{"formula": "KNaThF6", "sg": "P-3", "case": "electrons", "xc": "r²SCAN + SOC", "remark": "The electrons are so heavy that they may hop rather than move in bands, which the calculation assumes", "Seebeck coefficient at 600 K (doping 1e+18 per cm³) [μV/K]": -822, "Seebeck coefficient at 600 K (doping 1e+19 per cm³) [μV/K]": -623, "Seebeck coefficient at 600 K (doping 1e+20 per cm³) [μV/K]": -425, "Seebeck coefficient at 600 K (doping 1e+21 per cm³) [μV/K]": -226}
{"formula": "orthorhombic Ba2LaInSe5", "sg": "Cmc21", "xc": "r²SCAN and r²SCAN+rVV10", "static dielectric constant": 13.4}
{"formula": "monoclinic Zr2Se3S3", "sg": "Pm", "xc": "r²SCAN+rVV10 and r²SCAN", "strongest infrared line [cm-1]": 237, "strongest infrared line's intensity [km/mol]": 521, "total infrared intensity [km/mol]": 1604, "highest polar longitudinal frequency [cm-1]": 530}
{"formula": "orthorhombic InGaN2", "sg": "Pmc21", "xc": "DFT (r2SCAN)", "remark": "signs depend on the cell's orientation", "second-harmonic coefficient (d31) [pm/V]": -10.9, "second-harmonic coefficient (d33) [pm/V]": -1.87, "second-harmonic coefficient (d32) [pm/V]": 0.91}
{"formula": "tetragonal Cu2MgSnTe4", "sg": "P-42m", "xc": "r²SCAN+rVV10", "remark": "may be too low, without LO-TO splitting", "highest phonon frequency [cm-1]": 292}
{"formula": "monoclinic BaSeO3", "sg": "P21/m", "case": "T = 300 K", "xc": "DFT (r2SCAN)", "frequency below which heat is carried in 100 nm grains (50%) [cm-1]": 56, "frequency below which heat is carried in 100 nm grains (90%) [cm-1]": 386}
{"formula": "double perovskite Bi2FeCrO6", "xc": "r²SCAN+U", "mean on site force constant (Bi) [N/m]": 170, "mean on site force constant (Fe) [N/m]": 225, "mean on site force constant (Cr) [N/m]": 330, "mean on site force constant (O) [N/m]": 162}
{"formula": "monoclinic ZnGeN2", "sg": "P21/c", "case": "T = 600 K", "xc": "DFT (r2SCAN)", "lattice thermal conductivity [W/(m K)]": 17, "isotopically pure lattice thermal conductivity [W/(m K)]": 17, "lattice thermal conductivity in 100 nm grains [W/(m K)]": 7.4, "lattice thermal diffusivity [mm²/s]": 5.4, "isochoric heat capacity [MJ/(m³ K)]": 3.14, "heat capacity weighted anharmonic linewidth percent of frequency": 1.9}
{"formula": "SrAl2Si2", "sg": "P-3m1", "xc": "HSE06 + SOC", "undoped Seebeck coefficient (300 K) [μV/K]": -48, "undoped Seebeck coefficient (600 K) [μV/K]": -61, "undoped Seebeck coefficient (900 K) [μV/K]": -67}
{"formula": "triclinic BaAl2(P2O7)2", "sg": "P-1", "case": "valence-band holes", "xc": "HSE06 + SOC", "highest power factor over relaxation time (300 K) [×10¹⁰ W/(m K² s)]": 11, "highest power factor over relaxation time (600 K) [×10¹⁰ W/(m K² s)]": 14, "highest power factor over relaxation time (900 K) [×10¹⁰ W/(m K² s)]": 14}
{"formula": "orthorhombic YCoSi2", "sg": "Cmcm", "xc": "DFT (r2SCAN)", "plasma energy [eV]": 4.7, "root mean square Fermi speed [×10⁶ m/s]": 0.57, "coupling weighted logarithmic mean phonon energy [meV]": 19, "coupling weighted root mean square phonon energy [meV]": 25, "lambda times mean square phonon energy [meV²]": 290, "phonon energy below which half of lambda lies [meV]": 18}
{"formula": "Ca3Fe2N4", "sg": "Imm2", "case": "at 300 K", "xc": "DFT (r2SCAN)", "median speed (heat carriers along the worst direction) [km/s]": 2.0, "median lifetime (heat carriers along the worst direction) [ps]": 3.6}